* (11-20) In2AlSb3 surface [P3m1], 6.8 Å thick film: PBEsol (remark: doubtful: the gap is so narrow that the bands may be crossed or inverted) computed Eg^dir 0.449 eV
* (0 1 0) LiSbSe2 surface [Cm], 8.4 Å thick film: HSE06@PBE computed Eg^dir 0.399 eV
* InGaAlAs3, (10-10) film, ca. 7 Å thick, in the ordered crystal's own setting, outermost As sites occupied by Sb: LDA computed Eg^dir 0.162 eV
* triarsenic acid [P-1], sheet, 1-layer-thick film: rev-vdW-DF2 computed Eg^dir 3.299 eV